DFT results

We ran rVV10 on triclinic C3H3N7O3 (#2) (-0.8% biaxial strain in the (100) plane) (remark: doubtful) and found that its hole effective mass (harmonic mean over directions) is 3.633 m₀.

We ran PET-OMat-S (machine-learned potential) on monoclinic AgCu2Sn5 (#8) (remark: doubtful: it relaxed to a cell whose proportions differ from the given one's by over 8%; without LO-TO splitting) and found that its highest-frequency Γ mode without LO–TO splitting is 184 1/cm.

When orthorhombic Y4AgAuZn2 (#25) is calculated with r2SCAN meta-GGA, the mean atomic volume is 23.0 Å³/atom.

When orthorhombic La2CuN3 (#71) is calculated with MACE-MPA-0 (machine-learned potential) (remark: without LO-TO splitting), the highest-frequency Γ mode without LO–TO splitting is 476 1/cm.

We ran HSE06 hybrid DFT on tetragonal Rb2MoOCl5 (#107) (+1% biaxial strain in the (110) plane) and found that its largest on-site spin moment is 0.388 μB.

We ran PET-MAD-S 1.6 (machine-learned potential) on triclinic Mg2Ga2Sn3 (#2) (remark: doubtful; without LO-TO splitting) and found that its highest-frequency Γ mode without LO–TO splitting is 211 1/cm.

When kotulskite (PdTe) (#194) is calculated with DFT (PBEsol), the DOS within ~0.2 eV of EF is 0.494 states/eV per atom and the average band velocity magnitude at EF is 6.050 10⁵ m/s.

We ran vdW-DF3-opt2 on tetragonal KPb2F5 (#139) and found that its mean atomic volume is 17.7 Å³/atom.

We ran r2SCAN meta-GGA on K2NiPbO4 (P2/m) (spins alternating (001) planes) and found that its magnetic moment is 0.00 μ_B/atom.

When orthorhombic TiAlMo5 (#42) (at 3 GPa) is calculated with r2SCAN meta-GGA, the mean atomic volume is 15.4 Å³/atom.

When monoclinic AuAl (#11) (+1.5% uniaxial strain along [001], other dimensions held) is calculated with r2SCAN+rVV10, the calculated Eg is 0.00 eV. Measurements on unstrained AuAl (monoclinic B31, P21/m) find a band gap of 0 eV (metallic, no gap).

When orthorhombic CrTiF5 (#71) is calculated with HSE06 hybrid DFT (remark: doubtful), the calculated Eg is 2.38 eV.

When orthorhombic Ag2SiSe3 (#36) is calculated with WC, the conduction-band effective mass is 0.10 m₀.

We ran PET-OMat-S (machine-learned potential) on Ga5BP4Sb2 (Pmm2) and found that its Debye temperature (elastic) is 336.6 K.

We ran DFT (PBEsol) on monoclinic YS2 (#12) (on the lattice of LuS2) and found that its compression modulus is 95 GPa.

When trigonal TiPt2S2Se4 (#156) is calculated with GFN1-xTB (tight binding) (remark: doubtful: it relaxed to a cell whose proportions differ from the given one's by over 8%), the lowest optical-branch frequency at the BZ center (negative for an imaginary mode) is -44.83 1/cm.